r²SCAN predicts that the tin bismuth antimonide SnBi$_2$Sb$_2$ (space group No. 164) has an ω$_p$,min over all directions of 2.06 eV, a maximum directional plasma frequency ω$_p$,max of 2.60 eV, a plasma frequency along the a axis of 2.60 eV, a b-axis plasma frequency of 2.60 eV, a Drude plasma frequency for E ∥ c of 2.06 eV and a r.m.s. velocity on the Fermi surface of 6.04 10⁵ m/s.
r²SCAN predicts that the zirconium titanium carbide ZrTi$_5$C$_3$ (space group No. 12) has an average volume per atom of 13.8 Å^3/atom.
r²SCAN gives HfAlBO$_5$ (space group No. 15) an average volume per atom of 8.9 Å^3/atom.
HSE gives rocksalt CaSe (temperature: 300) a phonon thermal conductivity in the direction of highest conductivity at 300 K from HSE06 Boltzmann transport calculations of 15.00 W/m-K, a directionally averaged lattice thermal conductivity κ$_L$ of the isotopically pure crystal at 300 K from the HSE06 phonon BTE of 16.46 W/m-K, a HSE06-BTE ratio of four-phonon to total scattering for heat-conducting modes at T = 300 K of 13.5 %, a mean free path above which phonons carry half of the heat at 300 K (Boltzmann transport, HSE06) of 34.8 nm, an aa component of the lattice thermal conductivity tensor at 300 K (phonon Boltzmann equation, DFT-HSE06) of 15.00 W/m-K and a HSE06 phonon thermal conductivity in the b direction at 300 K from Boltzmann transport theory of 15.00 W/m-K.
GGA-PBEsol gives intermetallic Mg$_2$Nb$_2$Ag$_5$In (space group No. 99) an average volume per atom of 17.9 Å^3/atom.
r2SCAN+U predicts that johannsenite (MnCaSi$_2$O$_6$) has a mass per unit volume of 3.55 g cm⁻³ and an energy above the convex hull of competing phases of 0 meV per atom. Measurements on it find a density of 3.52 g/cm³ (johannsenite).
r2SCAN+U gives BaBiFeTiO6 (space group Pmc21) a magnetic moment per atom of 0.00 μ_B/atom.
r2SCAN, from the Fermi surface predicts that the bismuth selenide Bi$_3$Se$_4$ (space group No. 166) has an average Drude plasma frequency calculated with r2SCAN of 3.25 eV.
HSE predicts that In$_4$Li$_{12}$Na$_4$GeTe$_{12}$ (space group No. 197) has a calculated E$_{gap}$ of 1.89 eV.
Boltzmann equation in r2SCAN gives BeKCl$_2$F (space group No. 62) (temperature: 300) a mean ratio of phonon line width to phonon frequency at 300 K (DFT-BTE, r2SCAN) of 8.92 %.
r²SCAN predicts that the Ga4Al5BiSb6As2(10-6) surface (space group No. 1) has a γ$_{surf}$ of 0.61 J/m^2.
r²SCAN gives the titanium nitride Ti$_4$N$_3$ (space group No. 13) a magnetic moment per atom of 0.00 μ_B/atom.
isotropic Eliashberg theory in PBEsol predicts that rocksalt ScSe (space group No. 225) has an isotropic Migdal–Eliashberg critical temperature of 7.6 K.
HSE predicts that MgSi$_2$H$_2$Br$_2$ (space group No. 166) has a calculated E$_{gap}$ of 2.89 eV.
r²SCAN predicts that the molybdenum ruthenium aluminum boride Mo$_4$RuAl$_6$B$_4$ (space group No. 71) has an average volume per atom of 12.0 Å^3/atom.
r²SCAN predicts that HgNa$_2$GeS$_4$ (space group No. 31) has an average volume per atom of 25.4 Å^3/atom.
HSE gives Cs3LiHfO4 (space group P21/m) a ΔH$_f$ of -2.13 eV/atom.
r²SCAN gives CsPt9AgSiSb2 (space group No. 38) an average volume per atom of 20.1 Å^3/atom.
r²SCAN predicts that Lu$_3$SiSe$_2$ (space group No. 71) has an average volume per atom of 22.8 Å^3/atom.
r2SCAN+D4 predicts that C2H6B2F2 (space group P-1) has a magnetic moment per atom of 0.00 μ_B/atom.
r²SCAN gives AlSi$_2$C$_2$N (space group No. 31) a ΔH$_f$ of -0.70 eV/atom.
HSE gives ZnHfN2 (space group P3m1) (temperature: 300) a phonon thermal conductivity in the direction of highest conductivity at 300 K from HSE06 Boltzmann transport calculations of 10.64 W/m-K, a directionally averaged lattice thermal conductivity κ$_L$ of the isotopically pure crystal at 300 K from the HSE06 phonon BTE of 10.16 W/m-K, a HSE06-BTE ratio of four-phonon to total scattering for heat-conducting modes at T = 300 K of 8.4 %, a mean free path above which phonons carry half of the heat at 300 K (Boltzmann transport, HSE06) of 40.2 nm, an aa component of the lattice thermal conductivity tensor at 300 K (phonon Boltzmann equation, DFT-HSE06) of 10.64 W/m-K and a HSE06 phonon thermal conductivity in the b direction at 300 K from Boltzmann transport theory of 10.64 W/m-K.
r2SCAN+rVV10 predicts that GaCuTeSe (space group No. 9) has a magnetic moment per atom of 0.00 μ_B/atom.
phonons alone in r2SCAN, at 300 K gives the praseodymium nickel arsenide Pr$_2$NiAs$_2$ (space group No. 194) an electronic mean free path ℓ at T = 300 K calculated with r²SCAN of 8.3 nm.
r2SCANh gives intermetallic Ba$_3$ScBi$_3$ (space group No. 12) an average volume per atom of 43.8 Å^3/atom.
a calculation of effective masses (r2SCAN on HSE06's structure, without spin-orbit coupling) predicts that Ta$_8$AlIO$_{25}$ (space group No. 82) has an electron DOS mass of 4.27 m_e, a density of states effective mass of holes m$_{dh}$ of 3.88 m_e, a ⟨m$_h$*⟩ of 3.18 m_e, a smallest vertical gap to the next band up among states near the conduction band edge of 2.40 eV, an electron effective mass in the lightest direction of 1.04 m_e and a magnitude of the exchange splitting of the conduction band edge of 0.00 eV.
Boltzmann equation in the hybrid HSE06 predicts that the indium oxide InO (space group No. 139) (temperature: 300) has an average lattice thermal conductivity at 300 K from the Boltzmann transport equation (HSE06) of 22.69 W/m-K, a κ$_L$ along the lowest-κ direction at 300 K (HSE06, BTE) of 20.24 W/m-K, a κ$_L$ anisotropy (max/min) at 300 K from the HSE06 phonon BTE of 1.18, an average phonon linewidth-to-frequency ratio at 300 K from the Boltzmann transport equation with HSE06 of 2.08 % and a wave-like tunneling fraction of κ$_L$ at 300 K from the Boltzmann transport equation with HSE06 of 1.14 %.
r2SCAN, at 300 K with vibrations gives the yttrium thorium nitride Y$_3$Th$_6$N$_8$ (space group No. 162) a V(300 K) from r2SCAN with phonon contributions of 17.52 Å^3/atom.
GGA-PBEsol gives ordered Hf$_{0.5}$Ti$_{0.5}$Nb (110) (space group No. 216) a workfunction of 4.40 eV.
HSE06+D3 predicts that the zinc aluminum selenide ZnAl$_2$Se$_3$ (space group No. 156) has a magnetic moment per atom of 0.00 μ_B/atom.
r²SCAN predicts that SrFe2Al4Si2 (space group P4/mmm) has a ΔH$_f$ of -0.23 eV/atom.
DD-r2SCANH with spin-orbit coupling predicts that the mercury vanadium oxide Hg$_2$VO$_3$ (space group No. 2) has a DD-r²SCANH E$_g$(min. direct) − E$_g$(fundamental) of 0.72 eV.